Q: What does HSE06 give for Sc6Co3As2P in C2?
A: The energy of mixing ΔE_mix (reference states: Sc2CoAs and Sc2CoP, both in space group Amm2) is 2.519 meV per atom.